{"compound": "Al4SiO8", "space_group": "C2/m", "system": "-3.6% (001) biaxial strain", "method": "DFT-PBEsol", "remark": "doubtful: two programs disagree under PBEsol", "strain energy E_s [meV per atom]": 28.38}
{"compound": "AlZnMg2", "space_group": "P1", "method": "DFT (r2SCAN)", "ρ [g cm⁻³]": 3.156, "average distance from each atom to its closest neighbor [angstrom]": 2.716, "unit-cell edge length a [angstrom]": 7.059, "unit cell dimension b [angstrom]": 7.078, "lattice parameter c [angstrom]": 7.125}
{"compound": "AgPt2Sc", "space_group": "P4/mmm", "method": "HSE12s", "calculated E_gap [eV]": 0.00}
{"compound": "SnZrSe2Te2", "space_group": "P-3m1", "method": "vdW-DF3-opt1", "DOS near E_F (about ±0.2 eV) [states/eV per atom]": 0.315}
{"compound": "Y2ScZn6Al6", "space_group": "Fmmm", "system": "-1.2% uniaxial strain along [001]", "method": "hybrid DFT (HSE06)", "calculated E_gap [eV]": 0.00}
{"compound": "YPdGa", "space_group": "P-62m", "system": "-2.4% biaxial strain in the (0001) plane", "method": "r2SCAN-L", "remark": "doubtful", "DOS near E_F (about ±0.2 eV) [states/eV per atom]": 0.695, "strain energy E_s [meV per atom]": 8.900}
{"compound": "AgY5Se8", "space_group": "I-4", "system": "[001], [100] shear strain component = +2.25%", "method": "HSE12s", "calculated E_gap [eV]": 2.34}
{"compound": "In2NP", "space_group": "P3m1", "system": "P3m1 ordered phase, 38% dissimilar pairs", "method": "DFT (LDA)", "remark": "doubtful: it includes the strain energy of another functional's geometry", "relative energy taking the P3m1 atomic ordering with 25% unlike-species pairs as zero [meV per atom]": 8.782}